Calculated properties

| formula | case | functional | remark | peak interlayer shear stress (out of AbC AbbA stacking) [MPa] |
|---|---|---|---|---|
| bilayer of GaSe-type Ga2SSe (S-Ga-Ga-Se from the bottom) on HfS2 sliding from AbC AbbA to AbC BccB stacking | site letters run upward, cations lowercase and anions uppercase, layers constrained to equal in-plane lattice constants | r²SCAN+rVV10 | not checked against measurements; the shear stress is rough | 372 |